- a-Ga-Zn-O (cation ratio Ga:Zn = 5:1), O atom (bonded to 2 Ga and 1 Zn; 3.07 Å from the defect) at an O vacancy (charge 0; the missing O was bonded to 3 Ga; nearest metals Ga at 1.5 Å, Ga at 1.8 Å, Ga at 2.4 Å, Zn at 3.2 Å and Ga at 3.5 Å): LAK on r2SCAN geometries (remark: such values missed their lab check; a learned potential made the glass) oxygen-17 quadrupolar coupling C_Q 5.42 MHz
- p(2×2) buckled-dimer reconstruction of clean Si(100), band of the Hf-Cl stretch of Cl bonded to Hf (mixed with the motion of the slab's own bonds; the lower in wavenumber of 2 such; 2 modes per cell) at the reacting site after the step HfCl4 → HfCl3* + Cl*, 1.2 nm² supercell: r2SCAN+rVV10 (remark: the product may have lower forms; less sure, as it couples to atoms that were held) contribution of the assigned motion to the band 55 %
- amorphous Al2O3 bearing 7.2 OH groups per square nanometer, Ta atom (bonded to 4 N, and to O of the surface) of intact adsorbed Ta(NtBu)(NEt2)3, surface concentration Γ = 0.45 nm⁻²: r2SCAN ΔSCF on r2SCAN+rVV10 geometries (remark: not checked against measurements; one small patch, and a learned potential made the glass; the surface is metastable, as it has a lower form; at best metastable, as a reacted form is lower; less sure for a transition metal in a compound) core-level Ta 4f7/2 binding-energy shift (relative to Ta bonded to 4 N in gaseous Ta(NtBu)(NEt2)3) -0.08 eV, initial-state part of the Ta 4f7/2 shift (relative to Ta bonded to 4 N in gaseous Ta(NtBu)(NEt2)3) 0.61 eV, final-state (screening) part of the Ta 4f7/2 shift (relative to Ta bonded to 4 N in gaseous Ta(NtBu)(NEt2)3) -0.69 eV
- bare bixbyite Y2O3(111), O atom (in C5HF6O2; bonded to C, and to 2 Y of the surface) of reacted hexafluoroacetylacetone (enol) (split into C5HF6O2 (on Y) and H (on O)), coverage 0.52 per nm²: r2SCAN ΔSCF on r2SCAN+rVV10 geometries (remark: not checked against measurements; other products may be lower) initial-state part of the O 1s shift (relative to O bonded to C in gaseous Hhfac) 0.01 eV
- Ge(001)-(2×1) with no spectator adsorbates around the reaction site, reaction Br* + H* → HBr(g) (recombinative desorption) at facing atoms of two dimer rows (Ge-Br and Ge-H), surface cell area 2.56 nm²: r2SCAN+rVV10 (remark: not checked against measurements) reaction energy with products at infinite separation 1.83 eV
- amorphous Nb2O5, one H2O molecule, at one cell's lowest site, centred 2.54 Å from the nearest atom of the undisturbed glass, closest contact H to O 1.55 Å, at rest: r2SCAN+rVV10 (remark: a learned potential made the glass; for the intact gas, which may also react with the glass) 7th highest harmonic eigenfrequency of the guest with the glass immobilised 380 cm-1, 8th highest harmonic eigenfrequency of the guest with the glass immobilised 200 cm-1, 9th highest harmonic eigenfrequency of the guest with the glass immobilised 180 cm-1
- the gas-phase ligand exchange MoF6 + GeH4 → MoHF5 + GeH3F: transition-state theory with Eckart tunneling on CCSD(T)//ωB97X-D3(BJ) (remark: not checked against measurements; its basis overbinds saddles with such heavy atoms, so the barrier is probably too low) log₁₀[k∞(100 °C)/(cm³ molec⁻¹ s⁻¹)] -29.1, log₁₀[k∞(200 °C)/(cm³ molec⁻¹ s⁻¹)] -25.7, log₁₀[k∞(300 °C)/(cm³ molec⁻¹ s⁻¹)] -23.4, log₁₀[k∞(400 °C)/(cm³ molec⁻¹ s⁻¹)] -21.8
- inward diffusion of N at the Mo/Si-terminated tetragonal MoSi2(110) surface, the most weakly bound atom of an adsorbed layer of 9.3 N atoms/nm² (5 per cell), with the others left on the surface, from its most stable site up to 2.15 Å deep to that 2.15 to 4.3 Å deep: rev-vdW-DF2 + harmonic transition-state theory (remark: not checked against measurements; the layer reconstructs the surface, and other reconstructions may be lower; a whole plane shifted sideways, so it may depend on the slab's size) common logarithm of the first-order rate constant (s⁻¹) at 200 °C -24.8, common logarithm of the first-order rate constant (s⁻¹) at 300 °C -18.2, common logarithm of the first-order rate constant (s⁻¹) at 400 °C -13.5
- AlN:Si (P63mc, [Si] = 1.3×10²¹ cm⁻³, 2.78% of Al sites), dopants neutral and periodically arranged, cell fixed at undoped r2SCAN, Wyckoff site symmetry m, no SOC: LAK on r2SCAN geometries (remark: not checked against measurements) calculated undoped host band gap 5.365 eV
- the reaction acac* + H2O2* → Hacac* + OOH* on Cu(111), Hacac: acetylacetone (enol), acac: acetylacetonate: harmonic transition-state theory on rev-vdW-DF2 (remark: this method missed its lab check on barriers; a lower minimum lies just before the saddle) log10 of the forward reaction rate per site in s⁻¹ at unit coverages and 200 °C 13.0, log10 of the forward reaction rate per site in s⁻¹ at unit coverages and 300 °C 12.8, log10 of the forward reaction rate per site in s⁻¹ at unit coverages and 400 °C 12.4
- InAs:Ca (F-43m, N_Ca = 5.6×10²⁰ cm⁻³, 3.12% of In sites), ordered neutral dopants, r2SCAN+rVV10 lattice parameters of the pristine host, spin-orbit coupling neglected: r²SCAN (remark: not checked against measurements) number of delocalised holes introduced per dopant 1
- nickel disilicide (space group Fm-3m, cubic), neutral silicon monovacancy (VSi), referenced to elemental Si: RPBE on rescaled r2SCAN geometries (remark: not checked against measurements) formation energy E_f 0.68 eV
- atomic H adsorbed on Ir(211) precovered with 1.6 acac per nm², 1.82 nm² cell, acac: acetylacetonate: r2SCAN+rVV10//rev-vdW-DF2 (remark: the same calculation in rev-vdW-DF2 missed its lab check on clean surfaces; the layer has a lower arrangement that the search missed; the search may have missed a lower arrangement of the layer) formation energy w.r.t. H2 gas -0.88 eV
- monoclinic hafnium oxide, complex of hafnium-site calcium and an oxygen monovacancy (CaHf–VO), energetically preferred configuration in each charge state: DD-r2SCAN (remark: not checked against measurements) lowest principal elastic dipole moment at charge 0 (positive sign: defect expands the lattice) 6.3 eV, middle principal value of the elastic dipole tensor Pij at q = 0 (positive = expands the crystal) 7.6 eV, maximum eigenvalue of the elastic dipole tensor Pij for q = 0 (positive = expansive) 8.4 eV
- gaseous TiCl3(OAc), name: (acetato)trichlorotitanium: binary-encounter-Bethe (BEB) theory on G0W0 levels//ωB97X-D3(BJ) (remark: not checked against measurements) maximum total electron ionization cross section σ_max 20.8 Å², electron energy at the ionization cross section maximum 78 eV
- NO adsorbed on Rh(111) precovered with 2.5 Me-amd per nm², 1.57 nm² cell, Me-amd: N,N'-dimethylacetamidinate: rev-vdW-DF2 net Bader charge of the adsorbate -0.61 e, change in surface work function after adsorption 0.14 eV, highest unscaled harmonic adsorbate frequency ω_max 1382 cm-1